1. amorphous oxide with a metal composition of In:Ga:Zn = 3:2:1, O atom (bonded to 2 In and 1 Ga; 3.82 Å from the defect) at an O vacancy (charge +2; the missing O was bonded to 2 In, 1 Ga and 1 Zn; nearest metals Zn at 2.5 Å, In at 2.8 Å, Ga at 2.8 Å, In at 3.3 Å and In at 3.5 Å): LAK on r2SCAN geometries (remark: such values missed their lab check; a learned potential made the glass; includes a lasting rearrangement of the glass) ¹⁷O QCC (C_Q) 4.63 MHz
2. amorphous InGaZnO4, O atom (bonded to 1 In and 2 Zn; 3.64 Å from the defect) at an O vacancy holding one H (charge -1; as H on metal; the missing O was bonded to 2 Ga and 2 Zn; nearest metals Zn at 2.0 Å, Ga at 2.0 Å, Zn at 2.0 Å, Ga at 2.4 Å and Zn at 3.3 Å): DFT (r2SCAN) (remark: such values missed their lab check; a learned potential made the glass; metals trap two of the electrons, and in HSE06 such forms are almost never as stable as charge +1) ¹⁷O QCC (C_Q) 5.27 MHz, EFG asymmetry parameter η 0.37
3. amorphous In-Ga-O with In:Ga = 3:1, O atom (bonded to 3 In; 3.25 Å from the defect) at an O vacancy (charge +2; the missing O was bonded to 2 In and 2 Ga; nearest metals In at 2.2 Å, Ga at 2.4 Å, In at 2.5 Å, Ga at 2.6 Å and Ga at 3.4 Å): HSE06 on r2SCAN geometries (remark: such values missed their lab check; a learned potential made the glass; includes a lasting rearrangement of the glass) ¹⁷O QCC (C_Q) 4.11 MHz
4. amorphous In-Ga-Zn oxide (In:Ga:Zn = 1:3:2), O atom (bonded to 1 In, 2 Ga and 1 Zn; 3.96 Å from the defect) at an O vacancy holding one H (charge +1; as H on metal; the missing O was bonded to 1 Ga and 3 Zn; nearest metals Ga at 1.7 Å, Zn at 2.1 Å, Zn at 2.1 Å, Zn at 2.3 Å and Ga at 3.0 Å): LAK on r2SCAN geometries (remark: such values missed their lab check; a learned potential made the glass) ¹⁷O QCC (C_Q) 3.75 MHz
5. amorphous In2O3, O atom (bonded to 3 In; 2.65 Å from the defect) at interstitial H (charge -1; as H on metal; nearest metals In at 1.9 Å, In at 2.0 Å, In at 2.9 Å, In at 3.1 Å and In at 3.1 Å): DFT (r2SCAN) (remark: such values missed their lab check; a learned potential made the glass; usually not the lowest form at this charge) ¹⁷O QCC (C_Q) 4.63 MHz, EFG asymmetry parameter η 0.18
6. amorphous oxide with a metal composition of In:Ga:Zn = 1:1:4, O atom (bonded to 1 Ga and 3 Zn; 2.89 Å from the defect) at interstitial H (charge -1; as H on metal; nearest metals Ga at 1.5 Å, In at 2.3 Å, Zn at 2.5 Å, Zn at 2.5 Å and Zn at 3.1 Å): DFT (r2SCAN) (remark: such values missed their lab check; a learned potential made the glass; usually not the lowest form at this charge; includes a lasting rearrangement of the glass) ¹⁷O QCC (C_Q) -3.27 MHz, EFG asymmetry parameter η 0.61
7. amorphous In-Ga-Zn oxide (In:Ga:Zn = 2:1:2), O atom (bonded to 2 In and 1 Ga; 3.42 Å from the defect) at an O vacancy holding one H (charge +1; as H on metal; the missing O was bonded to 1 In, 1 Ga and 1 Zn; nearest metals Ga at 1.8 Å, Zn at 1.9 Å, In at 2.2 Å, In at 3.5 Å and Ga at 3.5 Å): HSE06 on r2SCAN geometries (remark: such values missed their lab check; a learned potential made the glass) ¹⁷O QCC (C_Q) 5.84 MHz
8. amorphous oxide with a metal composition of In:Ga:Zn = 3:1:1, O atom (bonded to 2 In, 1 Ga and 1 Zn at 1.87 to 2.33 Å), pristine structure from quench run 1: DFT (r2SCAN) (remark: such values missed their lab check; a learned potential made the glass) ¹⁷O QCC (C_Q) 4.05 MHz, EFG asymmetry parameter η 0.50
9. amorphous In-Ga-Zn oxide (In:Ga:Zn = 2:1:1), O atom (bonded to 1 Ga and 2 Zn at 1.84 to 1.99 Å), defect-free, quenched sample 6: LAK on r2SCAN geometries (remark: such values missed their lab check; a learned potential made the glass) ¹⁷O QCC (C_Q) 3.78 MHz
10. amorphous oxide with a metal composition of In:Ga:Zn = 4:1:1, O atom (bonded to 4 In at 2.16 to 2.26 Å), pristine structure from quench run 2: DFT (r2SCAN) (remark: such values missed their lab check; a learned potential made the glass) ¹⁷O QCC (C_Q) 1.88 MHz, EFG asymmetry parameter η 0.71
11. amorphous oxide with a metal composition of In:Ga:Zn = 5:1:6, O atom (bonded to 4 In; 3.24 Å from the defect) at an O vacancy (charge 0; the missing O was bonded to 1 In, 1 Ga and 1 Zn; nearest metals Ga at 1.5 Å, Zn at 1.7 Å, In at 2.4 Å, Zn at 3.2 Å and In at 3.7 Å): HSE06 on r2SCAN geometries (remark: such values missed their lab check; a learned potential made the glass) ¹⁷O QCC (C_Q) 3.84 MHz
12. amorphous In-Ga-Zn oxide (In:Ga:Zn = 10:1:1), O atom (bonded to 4 In; 3.28 Å from the defect) at an O vacancy (charge 0; the missing O was bonded to 3 In; nearest metals In at 1.5 Å, In at 1.9 Å, In at 2.6 Å, In at 3.0 Å and In at 3.5 Å): HSE06 on r2SCAN geometries (remark: such values missed their lab check; a learned potential made the glass) ¹⁷O QCC (C_Q) 3.32 MHz